First-principles data

Q: What does r2SCAN give for Pt3S2Se6 in P1?
A: The ρ_calc is 8.391 g/cm^3, the average nearest-neighbour interatomic distance is 2.424 Å, the lattice parameter along the a axis is 6.028 Å, the b-axis length is 6.033 Å, the c is 6.112 Å and the mean bond length at the Se site for 3-fold coordination is 2.504 Å.

Task: estimate the r2SCAN result for Ca3CuFe2O6 in C2/m.
Answer: ρ_calc 4.514 g/cm^3, average nearest-neighbour interatomic distance 2.055 Å, lattice parameter along the a axis 8.390 Å, b-axis length 5.488 Å, c 6.362 Å and β (conventional cell) 100.6 degrees

Q: What does HSE06 give for HfLuNO2 in I2_12_12_1?
A: The ρ_calc is 10.40 g/cm^3, the average nearest-neighbour interatomic distance is 2.120 Å, the lattice parameter along the a axis is 5.557 Å, the b-axis length is 5.731 Å, the c is 8.008 Å and the average Lu-site bond length (5 nearest neighbors) is 2.286 Å.

Task: estimate the HSE06 result for AlGaLi2Mg2O6 in C2.
Answer: ρ_calc 4.133 g/cm^3, average nearest-neighbour interatomic distance 1.969 Å, lattice parameter along the a axis 4.951 Å, b-axis length 8.836 Å, c 4.950 Å and β (conventional cell) 108.7 degrees

Q: What does r2SCAN give for Bi2GeIn4S in I-42m?
A: The ρ_calc is 6.176 g/cm^3, the average nearest-neighbour interatomic distance is 2.723 Å, the lattice parameter along the a axis is 6.396 Å, the c is 12.91 Å and the average Bi-site bond length (4 nearest neighbors) is 2.876 Å.

Q: What does PBEsol give for TaP4 in C2/c?
A: The ρ_calc is 5.982 g/cm^3, the average nearest-neighbour interatomic distance is 2.263 Å, the lattice parameter along the a axis is 5.360 Å, the b-axis length is 11.39 Å, the c is 5.923 Å and the β (conventional cell) is 110.6 degrees.

Q: What does r2SCAN give for In2SSe2 in Imm2?
A: The ρ_calc is 4.803 g/cm^3, the average nearest-neighbour interatomic distance is 2.494 Å, the lattice parameter along the a axis is 4.107 Å, the b-axis length is 12.21 Å, the c is 5.783 Å and the average In-site bond length (4 nearest neighbors) is 2.581 Å.

Task: estimate the r2SCAN result for cadmium indate in P-42m.
Answer: ρ_calc 5.524 g/cm^3, average nearest-neighbour interatomic distance 2.080 Å, lattice parameter along the a axis 4.863 Å, c 5.162 Å and average In-site bond length (4 nearest neighbors) 2.062 Å
In experiments on CdIn2O4 (spinel, Fd-3m), the density is 6.92 g/cm³ (powder).

Q: What does r2SCAN give for SeSn3Te2 in Immm?
A: The ρ_calc is 6.250 g/cm^3, the average nearest-neighbour interatomic distance is 3.083 Å, the lattice parameter along the a axis is 4.419 Å, the b-axis length is 6.267 Å, the c is 13.24 Å and the average Sn-site bond length (6 nearest neighbors) is 3.128 Å.

Q: What does PBEsol give for FeO in Cmcm?
A: The ρ_calc is 5.539 g/cm^3, the lattice parameter along the a axis is 3.443 Å, the b-axis length is 5.968 Å and the c is 4.192 Å.
In experiments on FeO (wüstite, NaCl type, Fm-3m), the density is 5.7 g/cm³ (iron-deficient Fe1-xO).

Task: estimate the r2SCAN result for BiPTl2 in I-42d.
Answer: ρ_calc 7.979 g/cm^3, average nearest-neighbour interatomic distance 2.729 Å, lattice parameter along the a axis 6.506 Å, c 12.76 Å and average Tl-site bond length (4 nearest neighbors) 2.808 Å

Q: What does r2SCAN give for MgZn3O4 in Pm?
A: The ρ_calc is 5.000 g/cm^3, the average nearest-neighbour interatomic distance is 1.968 Å, the lattice parameter along the a axis is 5.182 Å, the b-axis length is 3.251 Å, the c is 5.608 Å and the β (conventional cell) is 90.00 degrees.

Q: What does HSE06 give for Br4I2Li2Te in I4/m?
A: The ρ_calc is 3.551 g/cm^3, the average nearest-neighbour interatomic distance is 2.781 Å, the lattice parameter along the a axis is 8.591 Å, the c is 9.059 Å and the average Li-site bond length (8 nearest neighbors) is 3.561 Å.

Q: What does r2SCAN give for W2MoNi in P4/mmm?
A: The ρ_calc is 14.99 g/cm^3, the average nearest-neighbour interatomic distance is 2.725 Å, the lattice parameter along the a axis is 3.897 Å, the c is 3.810 Å and the average Mo-site bond length (12 nearest neighbors) is 2.735 Å.

Task: estimate the PBEsol result for InLiTiZr in P4mm.
Answer: ρ_calc 5.915 g/cm^3, average nearest-neighbour interatomic distance 2.796 Å, lattice parameter along the a axis 3.311 Å, c 6.678 Å and average Li-site bond length (12 nearest neighbors) 2.945 Å

Task: estimate the HSE06 result for S5SnZn4 in Imm2.
Answer: ρ_calc 4.055 g/cm^3, average nearest-neighbour interatomic distance 2.386 Å, lattice parameter along the a axis 3.867 Å, b-axis length 20.78 Å, c 5.509 Å and avg. 1NN shell distance (S site) 2.402 Å